Calculated properties

With HSE06 hybrid DFT, we obtain for Hf₂ZnSi (010) in No. 11 (9.2 Å thick film) (remark: doubtful: it includes the strain energy of another functional's geometry) a specific surface energy of 2.19 J/m².
Calculations on ZrTa₂ (101̄0) in No. 194 (4.8 Å thick film) with EAM (force field) yield a specific surface energy of 1.69 J/m².
With HSE06 hybrid DFT, we obtain for calcium dioxide (010) in No. 33 (5.4 Å thick film) a specific surface energy of 1.40 J/m².
With DFT-LDA, we obtain for Zr₆GaBi₂ (101̄0) in No. 189 (19.9 Å thick film) (remark: doubtful: it includes the strain energy of another functional's geometry) a specific surface energy of 1.56 J/m².
With DFT-LDA, we obtain for CdZnS₂ (100) in No. 115 (13.8 Å thick film) (remark: doubtful: it includes the strain energy of another functional's geometry) a specific surface energy of 0.64 J/m².
With mBEEF, we obtain for TaCuZn₂ (110) in No. 99 (4.0 Å thick film) (remark: doubtful: it includes the strain energy of another functional's geometry) a specific surface energy of 1.59 J/m².
Calculations on RbNaS (100) in No. 129 (7.0 Å thick film) with PET-OMAD-S (machine-learned potential) yield a specific surface energy of 0.40 J/m².
With r2SCAN meta-GGA, we obtain for the (10-10) surface of Mn5Rh in P-62m (15.1 Å film) (remark: doubtful: it includes the strain energy of another functional's geometry) a specific surface energy of 3.27 J/m².
With PET-MAD-S 1.6 (machine-learned potential), we obtain for GeSc₂Te₄ (100) in No. 119 (8.8 Å thick film) a specific surface energy of 0.26 J/m².
Calculations on the (100) surface of Sc5Sb4Se in Immm (8.1 Å film) with HSE06 hybrid DFT (remark: doubtful: it includes the strain energy of another functional's geometry) yield a specific surface energy of 1.05 J/m².
With r2SCAN meta-GGA, we obtain for Zr₃Fe₂Cu (110) in No. 123 (8.8 Å thick film) a specific surface energy of 1.87 J/m².
With CHGNet 0.3.0 (machine-learned potential), we obtain for the (010) surface of Be2HgZnSe4 in Cm (9.7 Å film) a specific surface energy of 0.16 J/m².